Calculated properties

According to PBEsol, BaAgZn<sub>2</sub>Ga (space group Imm2, #44) (remark: without LO-TO splitting) has a top optical phonon of 177 cm⁻¹.